We ran HSE06 hybrid DFT on Ru2GaGe (Fm-3m) and found that its volume is 13 Å^3/atom.
We ran r2SCAN meta-GGA on ZrPtGa (P63/mmc, No. 194) (uniaxial strain ∥ [11-20]: +0.75%) and found that its volume is 17 Å^3/atom.